DFT results

## Cu2ZrF8 (space group I422), (101) slab, 4.7 Å slab
DFT-HSE06 results
electron affinity χ: 4.7 eV

## MgMn2O8, W-for-Mn substitution in a sheet, 1 out of 6
DFT-HSE06 results
remark: doubtful
electron affinity χ: 8.0 eV

## ordered GaSe0.75S0.25 (space group Cm), free-standing 2D crystal, N = 2 layers
DFT (LDA) results
remark: doubtful
electron affinity χ: 4.3 eV

## ScI3, Y-for-Sc substitution in a sheet, 1 out of 8
DFT-PBEsol results
electron affinity χ: 4.1 eV

## PbMn2Br6, sheet
DFT-HSE06 results
electron affinity χ: 3.1 eV

## ordered In0.8Ga0.2As (space group I-4), (100) slab, 14.2 Å slab
HSEsol results
electron affinity χ: 3.7 eV

## Sn3GeSi2 (space group Cm), (010) slab, 8.5-Å-thick slab passivated with hydrogen
HISS results
remark: doubtful: this k-mesh is coarse for a metal
electron affinity χ: 3.2 eV

## InAl2P2Sb (space group P3m1), (11-20) slab, 8.1 Å slab
HSE12 results
remark: doubtful: this k-mesh is coarse for a metal
electron affinity χ: 3.8 eV